DFT results

formula, symmetry, system, method, remark, result
monoclinic hafnium oxide, -, "Hf-site Zr neighboring a native O interstitial, charge +1, spin 1/2, about C1 symmetry, nucleus: Zr with 8 O at 2.10 to 2.29 Å, part of the defect, 2.18 Å from the atom with the most spin", PBEsol on HSE06 geometries, "this charge is never the stable one; the sign means little, as η is near 1", C_Q(⁹¹Zr) 33.4 MHz
cubic Y2O3, Ia-3, "Ca on Y's site next to Ca on Y's site, charge -1, spin 1/2, on the Y site with 6 O at a mean 2.28 Å and the Y site with 6 O at a mean 2.28 Å, about C1 symmetry, nucleus: Y with 6 O at 2.23 to 2.32 Å, 2.32 Å from the atom with the most spin", DD-PBE0 on HSE06 geometries, this charge is never the stable one, integrated spin magnetization in the atom's Voronoi volume -0.009 electrons
B_Si–H complex near the interface of HfO2/SiO2 on Si0.75Ge0.25(001) strained to Si, -, "7.3 Å from interface 1 into the Si0.75Ge0.25, whose upper (001) face abuts SiO2", HSE06, one site in one model, total spin magnetic moment (q = 0) 0.00 Bohr magnetons
reactant complex of the gas-phase ligand exchange WO2Cl2 + Al(N(CH3)2)3 → WO2(N(CH3)2)Cl + Al(N(CH3)2)2Cl, -, multiplicity = 1, PW6B95-D3(BJ)//ωB97X-D3(BJ), not checked against measurements, enthalpy change from the free reactants at 298 K -164.1 kJ mol⁻¹